Calculated properties

## WHf2SiO8 in P2
PBE results
density of states within about 0.4 eV of the Fermi level: 0.423 states/eV per atom

## WTaS$_{4}$ in P$\bar{6}$m2
LDA results
volume: 17.7 Å³/atom

## CdGeSe$_{2}$ in P$\bar{6}$m2
r2SCAN+rVV10 results
volume: 30.7 Å³/atom

## Tl2MnGeTe4 in I-42m, -2.4% biaxial strain in the (001) plane
RPBE results
largest spin moment on one atom: 4.421 μB

## ZnHg$_{2}$S$_{3}$ in I$\bar{4}$m2
PET-OMat-S+D3(BJ) (machine-learned potential) results
bulk modulus: 61 GPa

## Ga3AlO6 in Cm, +4.5% shear strain between [100] and [010]
PBE results
mean electron effective mass: 0.26 m_e

## Ta$_{2}$WNbS$_{3}$Te$_{3}$Se$_{2}$ in P3m1
RPBE results
calculated band gap: 0.00 eV

## rosiaite-type SrSb$_{2}$O$_{6}$
PBEsol results
calculated smallest direct gap: 3.045 eV

## Tl4V2O7 in P-3m1, -1% uniaxial strain along [1-100]
r2SCAN results
hole mass (harmonic mean over directions): 0.718 m_e

## fluorite-type NiSi$_{2}$, (001) plane strained biaxially by +2.4%
MACE-MPA-0 (machine-learned potential) results
remark: without LO-TO splitting
highest zone-center phonon frequency: 291 cm-1

## In$_{2}$Ag$_{2}$SeS$_{3}$ in C2
PBEsol results
remark: without LO-TO splitting
highest zone-center phonon frequency: 308 cm-1

## AlInSe$_{3}$ in P6$_{3}$/mmc
PET-OMat-S (machine-learned potential) results
volume: 25.0 Å³/atom

## GaInPSb in R3m
PBE results
density of states within about 0.2 eV of the Fermi level: 0.153 states/eV per atom
mean Fermi velocity: 3.620 10⁵ m/s

## Al$_{4}$AsPSb$_{2}$ in Pm
PBE results
longitudinal speed of sound in a polycrystal: 5.387 km/s
transverse speed of sound in a polycrystal: 3.088 km/s
elastic Debye temperature: 345.2 K

## GeSe in F$\bar{4}$3m
rev-vdW-DF2 results
formation energy: 0.05 eV/atom
measured: GeSe (Pnma): formation enthalpy = -50.3 kJ/mol, or -0.26066 eV/atom (298.15 K)

## Ti$_{2}$SnSr$_{3}$O$_{9}$ in P$\bar{3}$m1
optB86b-vdW results
remark: doubtful: it includes the strain energy of another functional's geometry
formation energy: -3.09 eV/atom

## MnMgSe$_{2}$ in I4$_{1}$/amd
PBE results
remark: doubtful
hole mass (harmonic mean over directions): 0.559 m_e

## CuPt-ordered InAlP2 in R3m
MACE-MPA-0 (machine-learned potential) results
formation energy: -0.40 eV/atom

## SbVSe$_{4}$, freestanding sheet, +0.8% in-plane uniaxial strain perpendicular to the shortest lattice vector
PBE results
work function: 5.30 eV

## ordered InSe$_{0.5}$S$_{0.5}$ in P$\bar{3}$m1
GW (G0W0 from PBEsol) results
calculated smallest direct gap: 1.154 eV

## Al$_{3}$SbAs$_{2}$ in P3m1, strained +4.5% in shear between [11$\bar{2}$0] and [1$\bar{1}$00]
PBE results
calculated smallest direct gap: 0.366 eV

## GeC in P6$_{3}$/mmc
LAK results
remark: doubtful: it includes the strain energy of another functional's geometry
energy relative to the Cm structure: 594.5 meV/atom

## CdHgZnSe3 in P3m1
PBE+D3(BJ) results
shear modulus (Hill average): 13.77 GPa
Young's modulus (Hill average): 38.01 GPa
elastic constant C11: 72.11 GPa
elastic constant C12: 40.64 GPa
elastic constant C13: 40.16 GPa
elastic constant C33: 89.75 GPa

## TiZrPb$_{2}$O$_{6}$ in P4/mmm
PBE+rVV10L results
volume: 13.4 Å³/atom